monoclinic ZrO2, nearest-neighbor La_Zr–Nb_Zr pair
functional: HSE06
remark: the host may rearrange around La_Zr–Nb_Zr(+2); the host may rearrange around La_Zr(+1)
binding energy (positive = bound) for (La_Zr-Nb_Zr)^•• from La_Zr^• + Nb_Zr^•: 0.15 eV

romarchite (SnO), nearest-neighbor K_Sn–K_Sn pair
functional: HSE06
binding energy (positive = bound) for (K_Sn-K_Sn)′′ from K_Sn′ + K_Sn′: -0.21 eV

cassiterite (SnO2), nearest-neighbor F_O–N_O pair
functional: HSE06
binding energy (positive = bound) for (F_O-N_O)^• from F_O^• + N_O^×: 0.14 eV
binding energy (positive = bound) for (F_O-N_O)^× from F_O^• + N_O′: 0.73 eV

wurtzite ZnO (P63mc), Ag on Zn's site next to N on O's site
functional: HSE06
remark: the host may rearrange around N_O(+3)
binding energy (positive = bound) for p-type limit, E_F = E_v: 1.29 eV

baddeleyite-type HfO2, nearest-neighbor N_O–Cu_i pair
functional: PBE0
binding energy (positive = bound) for (N_O-Cu_i)^•••• from N_O^•• + Cu_i^••: -0.67 eV
binding energy (positive = bound) for (N_O-Cu_i)^•• from N_O^× + Cu_i^••: 0.63 eV
binding energy (positive = bound) for (N_O-Cu_i)^• from N_O′ + Cu_i^••: 0.63 eV
binding energy (positive = bound) for (N_O-Cu_i)^× from N_O′ + Cu_i^•: 0.83 eV

alpha-Al2O3, nearest-neighbor La_Al–V_Al pair
functional: PBE0
remark: La_Al–v_Al(+2) can rearrange into a lower defect; the host may rearrange around La_Al–v_Al(+2); La_Al–v_Al can rearrange into a lower defect; the host may rearrange around v_Al(+1); v_Al can rearrange into a lower defect
binding energy (positive = bound) for (La_Al-V_Al)^•• from La_Al^• + V_Al^•: 1.72 eV

ordered Hf0.5Zr0.5O2 (Pc), nearest-neighbor Ga_Hf–Y_Zr pair, ordered alloy structure
functional: HSE06
remark: Ga_Hf–Y_Zr(-4) can rearrange into a lower defect; some electrons of Ga_Hf–Y_Zr(-4) may be the host's own; the host may rearrange around Ga_Hf–Y_Zr(-4); some electrons of Ga_Hf(-3) may be the host's own; the host may rearrange around Ga_Hf(-3)
binding energy (positive = bound) for n-type limit, E_F = E_c: -0.39 eV

cubic Y2O3 (Ia-3), nearest-neighbor Zr_Y–V_O pair
functional: PBE0
binding energy (positive = bound) for (Zr_Y-V_O)^••• from Zr_Y^• + V_O^••: -0.47 eV
binding energy (positive = bound) for (Zr_Y-V_O)^•• from Zr_Y^• + V_O^•: -0.28 eV
binding energy (positive = bound) for (Zr_Y-V_O)^• from Zr_Y^• + V_O^×: 0.15 eV
binding energy (positive = bound) for (Zr_Y-V_O)^× from Zr_Y^× + V_O^×: 0.32 eV
binding energy (positive = bound) for (Zr_Y-V_O)′ from Zr_Y′ + V_O^×: 0.35 eV
binding energy (positive = bound) for (Zr_Y-V_O)′′ from Zr_Y′ + V_O′: 0.16 eV

beta-Ga2O3, nearest-neighbor In_Ga–O_i pair
functional: PBE0
binding energy (positive = bound) for (In_Ga-O_i)^• from In_Ga^× + O_i^•: -0.10 eV
binding energy (positive = bound) for (In_Ga-O_i)^× from In_Ga^× + O_i^×: -0.11 eV
binding energy (positive = bound) for (In_Ga-O_i)′′ from In_Ga^× + O_i′′: 0.34 eV

cubic BAs, nearest-neighbor V_As–V_B pair
functional: HSE06
remark: v_As–v_B(-2) can rearrange into a lower defect; v_As–v_B can rearrange into a lower defect; v_As(-1) can rearrange into a lower defect
binding energy (positive = bound) for (V_As-V_B)′′ from V_As′ + V_B′: 2.55 eV

wurtzite GaN (P6_3mc), nearest-neighbor Cd_Ga–Sc_Ga pair
functional: HSE06
binding energy (positive = bound) for p-type limit, E_F = E_v: 0.04 eV
binding energy (positive = bound) for E_F = E_v + E_g/2: 0.06 eV
binding energy (positive = bound) for n-type limit, E_F = E_c: 0.06 eV
binding energy (positive = bound) for neutral pair from neutral constituents: 0.04 eV

GaSb-I, nearest-neighbor Zn_Ga–V_Sb pair
functional: HSE06
remark: v_Sb can rearrange into a lower defect
binding energy (positive = bound) for (Zn_Ga-V_Sb)^•• from Zn_Ga′ + V_Sb^• + 2 h⁺: 0.82 eV
binding energy (positive = bound) for (Zn_Ga-V_Sb)^× from Zn_Ga′ + V_Sb^•: 0.62 eV

diamond cubic Si (Fd-3m), nearest-neighbor Se_Si–O_i pair
functional: r2SCAN
binding energy (positive = bound) for (Se_Si-O_i)^•• from Se_Si^•• + O_i^×: 0.32 eV
binding energy (positive = bound) for (Se_Si-O_i)^• from Se_Si^• + O_i^×: 0.26 eV
binding energy (positive = bound) for (Se_Si-O_i)^× from Se_Si^× + O_i^×: 0.20 eV

low quartz (SiO2), nearest-neighbor Hf_Si–O_i pair
functional: HSE06
remark: Hf_Si–O_i(+1) is lower with its parts further apart
binding energy (positive = bound) for (Hf_Si-O_i)^• from Hf_Si^× + O_i^•: 0.63 eV

bixbyite In2O3 (Ia-3), nearest-neighbor Sn_In–W_In pair
functional: PBE0
binding energy (positive = bound) for (Sn_In-W_In)^•••• from Sn_In^• + W_In^•••: -0.99 eV

InGaZnO4 (P2/m), nearest-neighbor Sn_In–Sn_In pair, ordered alloy structure
functional: r2SCAN
binding energy (positive = bound) for (Sn_In-Sn_In)^•• from Sn_In^• + Sn_In^•: -0.43 eV

MgO (Fm-3m), nearest-neighbor F_O–F_O pair
functional: r2SCAN
binding energy (positive = bound) for (F_O-F_O)^•• from F_O^• + F_O^•: -0.45 eV

diamond-cubic Ge, nearest-neighbor S_Ge–Si_Ge pair
functional: HSE06
binding energy (positive = bound) for (S_Ge-Si_Ge)^•• from S_Ge^•• + Si_Ge^×: -0.05 eV
binding energy (positive = bound) for (S_Ge-Si_Ge)^• from S_Ge^• + Si_Ge^×: 0.01 eV
binding energy (positive = bound) for (S_Ge-Si_Ge)^× from S_Ge^× + Si_Ge^×: 0.05 eV

zincblende InP, nearest-neighbor Be_In–Zn_In pair
functional: r2SCAN
binding energy (positive = bound) for (Be_In-Zn_In)′′ from Be_In′ + Zn_In′: -0.33 eV

β-Si3N4, nearest-neighbor C_Si–P_Si pair
functional: HSE06
remark: C_Si–P_Si(-5) can rearrange into a lower defect; C_Si–P_Si(-5) has rearranged away from the named sites; the host may rearrange around C_Si–P_Si(-5); C_Si–P_Si(-5) may not be converged; some electrons of C_Si–P_Si(-5) may be the host's own; some electrons of P_Si(-3) may be the host's own
binding energy (positive = bound) for (C_Si-P_Si)′′′′′ from C_Si′′ + P_Si′′′: 0.25 eV

wurtzite AlN (P6_3mc), nearest-neighbor B_Al–Ca_Al pair
functional: HSE06
binding energy (positive = bound) for (B_Al-Ca_Al)^• from B_Al^• + Ca_Al^×: 0.85 eV
binding energy (positive = bound) for (B_Al-Ca_Al)^× from B_Al^× + Ca_Al^×: 0.90 eV
binding energy (positive = bound) for (B_Al-Ca_Al)′ from B_Al^× + Ca_Al′: 0.37 eV

zinc-blende GaAs (F-43m), Sn on Ga's site next to a vacancy of Ga
functional: r2SCAN
remark: Sn_Ga–v_Ga can rearrange into a lower defect; v_Ga can rearrange into a lower defect
binding energy (positive = bound) for (Sn_Ga-V_Ga)^× from Sn_Ga^• + V_Ga′: 0.49 eV
binding energy (positive = bound) for (Sn_Ga-V_Ga)′ from Sn_Ga^• + V_Ga′′: 0.70 eV
binding energy (positive = bound) for (Sn_Ga-V_Ga)′′ from Sn_Ga^• + V_Ga′′′: 0.90 eV

Si2N2O (Cmc2_1), nearest-neighbor P_Si–H_i pair
functional: PBE0
remark: some electrons of P_Si–H_i(-4) may be the host's own; P_Si–H_i(-4) may not be converged; the host may rearrange around P_Si–H_i(-4); some electrons of P_Si(-3) may be the host's own
binding energy (positive = bound) for (P_Si-H_i)′′′′ from P_Si′′′ + H_i′: -0.18 eV

4H-SiC (P63mc), Ga on Si's site next to interstitial F
functional: HSE06
binding energy (positive = bound) for (Ga_Si-F_i)^× from Ga_Si′ + F_i^•: 0.54 eV
binding energy (positive = bound) for (Ga_Si-F_i)′′ from Ga_Si′ + F_i′: -0.33 eV

2H-MoS2 (P63/mmc), Nb on Mo's site next to a vacancy of S
functional: HSE06
binding energy (positive = bound) for p-type limit, E_F = E_v: 0.10 eV
binding energy (positive = bound) for E_F = E_v + E_g/2: 0.08 eV
binding energy (positive = bound) for n-type limit, E_F = E_c: -0.48 eV
binding energy (positive = bound) for neutral pair from neutral constituents: 0.10 eV

zinc-blende ZnS (F-43m), Na on Zn's site next to a vacancy of S
functional: r2SCAN
binding energy (positive = bound) for (Na_Zn-V_S)^• from Na_Zn′ + V_S^••: 1.40 eV
binding energy (positive = bound) for (Na_Zn-V_S)′ from Na_Zn′ + V_S^×: 0.84 eV

zincblende Si0.5Ge0.5, nearest-neighbor As_Si–B_Ge pair, ordered alloy structure
functional: HSE06
binding energy (positive = bound) for (As_Si-B_Ge)^× from As_Si^• + B_Ge′: 0.27 eV

zircon-type ZrSiO4, nearest-neighbor Al_Si–N_O pair
functional: r2SCAN
remark: Al_Si–N_O(+4) has rearranged away from the named sites; N_O(+5) can rearrange into a lower defect; N_O(+5) may not be converged; the host may rearrange around N_O(+5)
binding energy (positive = bound) for (Al_Si-N_O)^•••• from Al_Si′ + N_O^•••••: 4.49 eV

fluorite CaF2, nearest-neighbor Na_Ca–O_F pair
functional: r2SCAN
remark: the host may rearrange around Na_Ca–O_F(+1); the host may rearrange around O_F(+1)
binding energy (positive = bound) for (Na_Ca-O_F)^• from Na_Ca^× + O_F^•: 1.37 eV